crystal, symmetry, case, method, lattice parameter along the a axis [Å], c [Å], average nearest-neighbor distance at the 4-coordinate dopant site [Å], volume change per atom [%]
ordered Sn₀.₁Ge₀.₈Si₀.₁, "R3m, no. 160", "substitutional In on the Ge site (InGe) (site 4 of 8), 1 in 24", r²SCAN, 4.072, 50.20, 2.587, 1.385